First-principles data

According to r²SCAN on r²SCAN+rVV10 geometries, a surface Cu atom (bonded to 9 Cu, and to La of the adsorbate; level with the adsorbate-free surface's top heavy atom) beside intact adsorbed LaCp3 on pristine Cu(111) (surface coverage 1.14 nm⁻²) (remark: at best metastable, as a reacted form is lower) has a Q_Bader of Cu (ground state) of -0.19 e and a Bader charge of Cu with the core hole (hole charge included) of 0.28 e.